Computed values

PBEsol predicts that monoclinic GeNi2Si3Ti2 (Pm, No. 6) has a mean distance from the Ti site to its 12 nearest neighbours of 2.764 Å.